Simulation summary

| Formula | Space group | Case | Method | Remark | net spin magnetization summed over all In sites [electrons] | net spin magnetization summed over all O sites [electrons] | net spin magnetization summed over all Ti sites [electrons] |
|---|---|---|---|---|---|---|---|
| bixbyite In2O3 | Ia-3 | Ti on In's site next to a vacancy of In, charge -1, spin 1/2, on the In site with 6 O at a mean 2.18 Å and the In site with 6 O at a mean 2.19 Å, about C1 symmetry | HSE06 | this charge is never the stable one | -0.02 | 1.02 | 0.00 |